DFT results

- V2CoGa [P4/mmm]: r2SCAN meta-GGA ρλ figure of merit along the worst transport axis 12.5 ×10⁻¹⁶ Ω m²
- IrTe5 [C2/m]: r2SCAN+rVV10 ρλ figure of merit along the worst transport axis 19.2 ×10⁻¹⁶ Ω m²
- tetragonal CoRhNbO6 [P42nm]: r2SCAN+U ρλ figure of merit along the worst transport axis 787 ×10⁻¹⁶ Ω m², transport spin polarization -100 %
- triclinic Ti2Ta [P-1]: r2SCAN meta-GGA ρλ figure of merit along the worst transport axis 13.9 ×10⁻¹⁶ Ω m², transport spin polarization 9 %
- orthorhombic HoIrGe2 [Immm]: r2SCAN meta-GGA ρλ figure of merit along the worst transport axis 50.7 ×10⁻¹⁶ Ω m²
- D019 Fe3Ga [P63/mmc]: r2SCAN meta-GGA ρλ figure of merit along the worst transport axis 16.5 ×10⁻¹⁶ Ω m², transport spin polarization 70 %
- hexagonal Ta3B2S [P63/mmc]: r2SCAN meta-GGA ρλ figure of merit along the worst transport axis 20.4 ×10⁻¹⁶ Ω m²
- orthorhombic Sr2PdAu3 [Pmm2]: r2SCAN meta-GGA ρλ figure of merit along the worst transport axis 32.2 ×10⁻¹⁶ Ω m²